First-principles data

According to PBE0, double perovskite Cs2F6InNa has a theoretical band gap of 8.60 eV.

According to GW (G0W0 from PBE), antifluorite potassium telluride (under +2.25% shear between [001] and [110]) has a theoretical smallest direct gap of 4.016 eV.